Within r2SCAN, LaPt3Zn2 (P6/mmm) is found to have a per-atom electron population of the occupied Zn(3d) states of 9.9 and an occupied Zn 3d band center relative to the Fermi level of -7.57 eV.
Within r2SCAN, Mg4Rh2SnSi (P-6m2) is found to have a Fermi-level DOS projected onto Rh 4d orbitals (per eV per Rh atom) of 0.29, a Fermi-level DOS projected onto Sn 5s orbitals (per eV per Sn atom) of 0.035, a Fermi-level DOS projected onto Sn 5p orbitals (per eV per Sn atom) of 0.41 and a Fermi-level DOS projected onto Si 3p orbitals (per eV per Si atom) of 0.39.
Within HSE06, BaYGaS₄ (P2₁/m) is found to have a computed minimum vertical gap between the valence and conduction bands of 2.87 eV and a computed Eg (with SOC) of 2.65 eV.
La₂Mn₂Co₁₅ (R-3m) was studied in r2SCAN, where its magnitude of the Mn quadrupole coupling constant equals 38.5 MHz and its highest Mn NQR frequency equals 11.5 MHz.
Within r2SCAN, Ag₅Zn₂Al₂ (P-1) is found to have a per-atom electron population of the occupied Ag(4d) states of 9.8, an occupied Ag 4d band center relative to the Fermi level of -5.45 eV, a per-atom electron population of the occupied Zn(3d) states of 10, an occupied Zn 3d band center relative to the Fermi level of -7.83 eV, a per-atom electron population of the occupied Al(3p) states of 2.8 and an occupied Al 3p band center relative to the Fermi level of -3.67 eV.
Within r2SCAN+rVV10, Ba₂IrN (I-42d) is found to have a R at λ = 450 nm of 40 %, a R at λ = 550 nm of 35 %, a R at λ = 633 nm of 38 % and a R at λ = 650 nm of 39 %.
Within r2SCAN, Fe₃PdPt₆ (P2₁/m) is found to have a N(EF) of 0.64 per eV per atom.
Within r2SCAN, Y2Cu2Si3 (Cmcm) (remark: metallic, and in good metals electrons carry most of the heat) is found to have a Pugh's ratio B/G of 1.41, a longitudinal wave speed cL of 6.38 km/s, a transverse sound velocity of 3.85 km/s, an average elastic wave velocity vm of 4.26 km/s, a Debye temperature (ΘD) of 491 K and a κph,min of 1.2 W/mK.
Co₃Pt (I4/mmm) was studied in r2SCAN, where its worst-axis ρ0λ equals 7.75 ×10⁻¹⁶ Ω m² and its transport spin polarization equals 47 %.
Within r2SCAN+U, Mn₅(AsO₄)₃Cl (P6₃/m) is found to have a shortest As–O distance of 1.67 Å, a shortest Mn–O distance of 2.12 Å and a shortest Mn–Cl distance of 2.55 Å.
Within r2SCAN, Sr₂Rh₄Sn₃As (P-4m2) is found to have a worst-axis ρ0λ of 54.3 ×10⁻¹⁶ Ω m².
KCaAlF₆ (Imma) was studied in r2SCAN, where its electron effective mass m* equals 0.59 m₀.
CaRu₂Sb₂ (I4/mmm) was studied in r2SCAN, where its magnitude of the Ru quadrupole coupling constant equals 2.77 MHz, its highest Ru NQR frequency equals 0.830 MHz, its EFG Vzz (Sb) equals 14.9 ×10²¹ V/m², its quadrupole asymmetry parameter for antimony equals 0.00, its magnitude of the Sb quadrupole coupling constant equals 195 MHz and its highest Sb NQR frequency equals 58.6 MHz.
Ga₃Bi (P4mm) was studied in r2SCAN, where its average volume per atom equals 22.6 Å^3/atom.
Y₃Sc₃CuTe₂ (P-62m) was studied in r2SCAN, where its unscreened free-carrier plasma energy ħω_p equals 2.21 eV, its lowest bare plasma energy over all polarisations equals 1.39 eV, its lowest plasmon energy ħω_pl equals 14.00 eV, its solar absorptance at zero transmittance equals 52 %, its visible light transmittance of a 10 nm film equals 36 % and its energy width ΔE of the hyperbolic window equals 0.00 eV.
Within r2SCAN, Pd₁₂CuBi₃ (P4/mmm) is found to have a σ_abs/V for a small spherical nanoparticle in water at λ = 400–700 nm of 12 μm²/μm³ and a σ_abs/V for a small spherical nanoparticle in water at λ = 700–1350 nm of 3.2 μm²/μm³.